Simulation summary

With PET-OMat-S (machine-learned potential), we obtain for RuRh<sub>3</sub> in P4/mmm, tetragonal a shear modulus (Hill average) of 155.8 GPa, a Young's modulus (Hill average) of 389.3 GPa, an elastic constant C11 of 500.8 GPa, an elastic constant C12 of 98.63 GPa, an elastic constant C13 of 181.2 GPa and an elastic constant C33 of 410.0 GPa.
Calculations on ordered Hg<sub>0.25</sub>Zn<sub>0.75</sub>Se in P-43m, cubic with B3LYP+SOC (remark: without LO-TO splitting) yield a highest zone-center phonon frequency of 189 cm-1.